| crystal | system | functional | remark | initial-state chemical shift of the In 1s binding energy from its mean in the defect-free film [eV] | defect-induced initial-state shift in the In 1s binding energy of the same atom [eV] |
|---|---|---|---|---|---|
| indium gallium oxide (amorphous, 2 In per 1 Ga) | In atom (bonded to 6 O; 2.69 Å from the defect) at two interstitial H from a split H2 (charge 0; as one H on metal and a hydroxyl; the metals nearest to either H are In at 1.7 Å, Ga at 2.5 Å, In at 2.7 Å, In at 2.8 Å and In at 3.0 Å) | r2SCAN | not checked against measurements; a learned potential made the glass; with the core hole its sign may differ | -0.10 | 0.34 |
| indium zinc oxide (amorphous, 5 In per 1 Zn) | In atom (bonded to 5 O; 2.71 Å from the defect) at an O vacancy (charge +2; the missing O was bonded to 3 In; nearest metals In at 2.1 Å, In at 2.1 Å, In at 2.7 Å, Zn at 3.0 Å and In at 3.8 Å) | r2SCAN | not checked against measurements; a learned potential made the glass; without the cell's charged background, about 0.2 eV higher per unit of positive charge; with the core hole its sign may differ | 0.42 | 0.43 |